Calculated properties

* TiN (Fm-3m), open-type step running in the [11-2] direction on the (111) facet with titanium termination, step one layer high on the unreconstructed (7 11 9) vicinal surface (terrace width 13.4 Å), edge termination ranked second in PBEsol energy at midway μ, least-coordinated atom Ti, 2-fold, same composition as bulk and terraces: RPBE on rescaled PBEsol geometries (remark: such dipoles came out smaller than the few measured ones) step dipole moment per period (positive if it lowers the work function) 1.059 D